Computed values

We ran HSE06 on Ge on Ga's site next to interstitial N in wurtzite GaN [P63mc] (charge +1, spin 1/2, about C1 symmetry, nucleus: Ga with 4 N at 1.90 to 1.93 Å, 1.9 Å from the atom with the most spin) and found that its e²qQ/h for ⁶⁹Ga is 23.7 MHz, its asymmetry parameter η is 0.30, its spin density integrated over the atom's Voronoi cell is 0.009 electrons, its spin-up minus spin-down p occupation in the atom's PAW sphere is 0.006 electrons and its d-orbital spin population in the atom's PAW sphere is 0.008 electrons. We ran r2SCAN on HSE06 geometries on the Be_Ga-In_Ga associate in monoclinic Ga2O3 (charge +1, spin 1, on the Ga site with 4 O at a mean 1.84 Å and the Ga site with 6 O at a mean 2.00 Å, about C1 symmetry, nucleus: Ga with 4 O at 1.82 to 1.93 Å, 3.2 Å from the atom with the most spin) (remark: the sign means little, as η is near 1) and found that its e²qQ/h for ⁶⁹Ga is 27.3 MHz.